Simulation summary

Task: estimate the r²SCAN+rVV10 result for the reaction O-H* + AlMe2(OiPr) → O-AlMe(OiPr)* + CH4 (first ligand exchange) on amorphous InGaZnO4 with a surface OH density of 6.9 nm⁻² (cell area 1.16 nm²) (remark: one patch of a glass that a learned potential made; the saddle covers only part of the step).
Answer: calculated transition-state bandgap of the thin slab with surface states included 1.80 eV

Q: What does HSE06 give for an adatom of Al on free-standing monolayer 1T-PtSe2 (remark: the same atoms are lower as another defect; such sites, shapes and spins missed their lab check)?
A: The spin magnetic moment per supercell, charge state -1 is 0.0 μB, the d(Al–Se) to the nearest neighbour at q = -1 is 2.32 Å, the vertical height of Al above the outermost atomic layer of the monolayer, charge state -1 is 0.24 Å and the net Bader charge of Al in the -1 charge state is 2.12 e.

Q: What does r2SCAN give for an In atom (bonded to 6 O; to 5 O without the defect; 2.10 Å from the defect) at an O vacancy (charge +2; the missing O was bonded to 3 In and 1 Zn; nearest metals Zn at 1.9 Å, In at 2.1 Å, In at 2.4 Å, In at 2.9 Å and In at 3.3 Å) in a-In-Zn-O (cation ratio In:Zn = 2:1) (remark: not checked against measurements; a learned potential made the glass; includes a lasting rearrangement of the glass; without the cell's charged background, about 0.2 eV higher per unit of positive charge; with the core hole its sign may differ)?
A: The initial-state In 1s core-level shift (CLS) from the mean In binding energy in the defect-free film is 0.12 eV and the initial-state In 1s core-level binding energy shift relative to the same atom in the defect-free structure is 0.20 eV.

Q: What does detailed balance with unit sticking on r²SCAN+rVV10//rev-vdW-DF2 give for SiH3Br adsorbed on Si-terminated C49-TiSi2(021) (axes a < c < b) (remark: the same calculation in rev-vdW-DF2 missed its lab check on binding energies; some starts fell apart, so it may be short-lived)?
A: The log10 of the thermal desorption rate constant k_des in s⁻¹ at 200 °C is 13.2, the log10 of the thermal desorption rate constant k_des in s⁻¹ at 300 °C is 13.6 and the log10 of the thermal desorption rate constant k_des in s⁻¹ at 400 °C is 13.9.

Q: What does optB88-vdW//rev-vdW-DF2 give for H2* on H-precovered Rh(111), 13.9 H nm⁻² (supercell area of 1.01 nm²) (remark: the same calculation in rev-vdW-DF2 missed its lab check on clean surfaces; it may split as it lands)?
A: The ΔE_ads relative to the clean surface (positive = weaker adsorption) is 0.28 eV.

Task: estimate the transition-state theory on ωB97M(2)//PBE0-D3(BJ) result for the gas-phase reaction Mo(NEt2)4 → Mo(NHEt)(NEt2)3 + C2H4 (remark: not checked against measurements).
Answer: lg(k∞/s⁻¹) at T = 200 °C -17.2, lg(k∞/s⁻¹) at T = 300 °C -11.8 and lg(k∞/s⁻¹) at T = 400 °C -7.9

Q: What does PBEsol give for V_Zr–V_Si complex in ZrSi (space group No. 63) (remark: not checked against measurements)?
A: The E_b (energy released on pairing) for Si vacancy and Zr vacancy is 0.61 eV.

Task: estimate the CCSD(T)//ωB97X-D3(BJ) result for the electron-induced loss of a singly charged hydrogen cation from gas-phase AlH2(SiH3) leaving neutral AlH(SiH3) and 2 free electrons (remark: not checked against measurements).
Answer: 0 K thermochemical threshold energy 17.11 eV

Task: estimate the HSE06 result for a double tellurium vacancy on adjacent sites of one atomic plane in suspended monolayer 2H-WTe2 (remark: not checked against measurements).
Answer: ΔH_f (neutral, Δμ_Te = 0, bulk Te reference) 5.08 eV, defect formation energy in the neutral charge state, W-rich limit 4.69 eV and defect formation energy in the neutral charge state, Te-rich limit 5.08 eV

Q: What does transition-state theory on rev-vdW-DF2//r²SCAN+rVV10 give for the reaction [C2HN3]H* + RuO4 → [C2HN3]ORuO2(OH)* at a full inhibitor layer of 1,2,4-triazole (bound by triazole + OH* → C2H2N3* + H2O; 3.4 per nm²), less one molecule per cell, on amorphous SiO2 with 4.1 OH/nm² (supercell area 1.45 nm², p_gas = 10 Pa) (remark: not checked against measurements; from a constrained structure, not a true saddle; one patch of a glass that a learned potential made; the slab has a lower form; with estimated vibrations)?
A: The log10(net TOF / s⁻¹) at 150 °C, without competing reactions is -6.9, the log10(net TOF / s⁻¹) at 250 °C, without competing reactions is -5.6 and the log10(net TOF / s⁻¹) at 350 °C, without competing reactions is -4.7.

Task: estimate the LDA result for polar orthorhombic HfO2 (space group 29) with cation-site Co at 6.25% and compensating O vacancies on 3.12% of the O sublattice (σ = 0, one Hf30Co2O62 SQS supercell, coherent polarization reversal with polar/spacer layer exchange) (remark: not checked against measurements).
Answer: ferroelectric switching energy barrier 69.0 meV per formula unit, energy of the switched state referenced to the as-built state, dopants staying on the same sites 43.6 meV per formula unit and P_s along c (ΔP/2) 51.0 μC cm⁻²

Q: What does r²SCAN on r²SCAN+rVV10 geometries give for a C atom (in C3H7O; bonded to H, O and 2 C) of reacted iPrOH (split into C3H7O (on Al) and H (on N)) on bare AlN(10-10) surface (surface concentration Γ = 1.08 nm⁻²) (remark: other products may be lower)?
A: The Q_Bader of C (ground state) is 0.63 e, the QTAIM charge of C in the presence of the core hole, including the hole's charge is -0.49 e and the adsorbate Bader electron gain in the core-hole state (overstates charge transfer) is 0.13.

Q: What does scalar-relativistic ωB97M-V give for an isolated Ca⁰–Sb⁰ atom pair (pair energy minus the sum of the isolated-atom energies, lowest state found) (remark: not checked against measurements)?
A: The energy relative to the separated atoms at R = 0.25 Å is 10501.2 eV, the energy relative to the separated atoms at R = 0.3 Å is 6885.5 eV, the energy relative to the separated atoms at R = 0.35 Å is 4643.9 eV, the energy relative to the separated atoms at R = 0.4 Å is 3263.1 eV, the energy relative to the separated atoms at R = 0.45 Å is 2372.0 eV and the energy relative to the separated atoms at R = 0.5 Å is 1777.0 eV.

Q: What does binary-encounter-Bethe (BEB) theory on Hartree-Fock orbitals with an ωB97M-V threshold give for gaseous Sc(OMe)2 (name: dimethoxoscandium) (remark: not checked against measurements; Hartree-Fock's electronic state may differ from DFT's)?
A: The total ionisation cross section σ_ion for 50 eV electrons is 11.9 Å², the total ionisation cross section σ_ion for 70 eV electrons is 12.7 Å², the total ionisation cross section σ_ion for 100 eV electrons is 12.4 Å², the total ionisation cross section σ_ion for 200 eV electrons is 10.1 Å², the total ionisation cross section σ_ion for 500 eV electrons is 6.07 Å² and the total ionisation cross section σ_ion for 1000 eV electrons is 3.71 Å².

Q: What does r²SCAN+rVV10 give for one cobalt atom on an unsupported, defect-free monolayer of 1T-ZrS2 (at its adsorption site) (remark: this method missed its lab check)?
A: The distance from the sheet's mid-plane is 1.97 Å.

Q: What does LDA on r²SCAN+rVV10 geometries give for a slab model of the orthorhombic Pca21 ZrO2 (101) surface (free-standing, 8 cation layers) (slab at -1.5% equibiaxial strain, polar axis along [001], coverage of 1 OH⁻ (positive face) and 1 H⁺ (negative face) per 36 Å²) (remark: not checked against measurements; rough, as the bare film leaves this phase)?
A: The ΔE_rxn per pair of charges added to the faces (clean-slab reference, H2O consumed, exothermic if negative) is -3.037 eV.